Calculated properties

At the DFT-r2SCAN level, a perfect crystal of fcc Cu (pulled normal to (320) at 0 K with the lateral lattice held and no shear, in its smallest cell, which allows no slip) shows a mean lateral stress (at the highest normal stress, tension positive) of 18.2 GPa.